Computed values

Within r2SCAN + spin-orbit coupling, tetragonal AuLaO (No. 129) (remark: The undoped crystal's own electrons and holes change the coefficient by 10 μV/K or more up to 10¹⁹ per cm³ at 600 K and up to 10²⁰ at 900 K, and the second set's often at heavier doping and lower temperature too. Those values, of which some even have their sign reversed, hang on the gap, and on giving electrons and holes the same relaxation time. r2SCAN usually makes a gap too narrow. HSE06 gives these bands a gap of 0.34 eV) is found to have a undoped conductivity over relaxation time (300 K) of 0.00098 ×10¹⁸ per Ω m s, a undoped conductivity over relaxation time (600 K) of 0.18 ×10¹⁸ per Ω m s and a undoped conductivity over relaxation time (900 K) of 1.3 ×10¹⁸ per Ω m s.
monoclinic Ca5N2S2 (No. 12) (for T = 300 K) was studied in DFT-r2SCAN, where its cubic forces at classical thermal displacements percent of harmonic equals 16, its four phonon percent of heat carrying phonons scattering equals 11 and its tunnelling percent of conductivity equals 10.
Within r2SCAN+rVV10 and r2SCAN, BiSb3Te6 (Cm) is found to have an elastic constant (C11) of 33.7 GPa, an elastic constant (C12) of 16.2 GPa, an elastic constant (C13) of 20.8 GPa, an elastic constant (C22) of 75.1 GPa, an elastic constant (C23) of 21.6 GPa and an elastic constant (C33) of 68.6 GPa.
Holes in cristobalite-like GeSe2 (No. 122) was studied in r2SCAN + spin-orbit coupling, where its Seebeck coefficient at 300 K (doping 1e+18 per cm³) equals 455 μV/K, its Seebeck coefficient at 300 K (doping 1e+19 per cm³) equals 267 μV/K, its Seebeck coefficient at 300 K (doping 1e+20 per cm³) equals 142 μV/K and its Seebeck coefficient at 300 K (doping 1e+21 per cm³) equals 103 μV/K.
Within DFT-r2SCAN, cubic IrVGe (No. 216) is found to have a strongest Raman line of 219 cm-1, a strongest Raman line percent of area of 52, a strongest Raman line efficiency of 8000 ×10⁻⁹ per cm per sr, a total Raman efficiency of 15000 ×10⁻⁹ per cm per sr and a mean electronic permittivity of 25.39.
Within DFT-r2SCAN, monoclinic MgB2O4 (No. 15) (for T = 600 K) is found to have a frequency below which heat is carried (50%) of 161 cm-1 and a frequency below which heat is carried (90%) of 603 cm-1.
tetragonal GaFeNiO4 (No. 91) was studied in r2SCAN+U and HSE06 (remark: signs depend on the cell's orientation), where its piezoelectric strain coefficient (d14) equals 0.0 pC/N.
hexagonal Ti5Ge3C (No. 193) was studied in DFT-r2SCAN, where its phonon energy below which half of the resistivity at 77 K lies equals 14 meV.
Within DFT-r2SCAN, orthorhombic TiGe (No. 63) is found to have a superconducting temperature at other mu star (0.10) of 0.11 K and a superconducting temperature at other mu star (0.16) of 0.00 K.
trigonal Zn2Cu2Sr3As4 (No. 164) was studied in DFT-r2SCAN, where its formation energy equals -0.89 eV/atom.
Within DFT-r2SCAN, monoclinic BeZnSe2 (No. 8) is found to have a mean longitudinal polar phonon of 42 meV.
tetragonal Al2SrTe4 (No. 125) (for T = 300 K) was studied in r2SCAN+rVV10, where its cubic forces at classical thermal displacements percent of harmonic equals 18, its four phonon percent of heat carrying phonons scattering equals 13 and its tunnelling percent of conductivity equals 4.